Calculations on bulk monoclinic (P21/c) Hf0.5Zr0.5O2 (ordered alloy, clamped to the polar phase's lattice in its (001) plane, twofold axis a along the polar phase's long axis) with PBEsol on r²SCAN+rVV10 geometries (remark: not checked against measurements) yield an energy relative to the polar phase at that lattice of -49 meV per formula unit.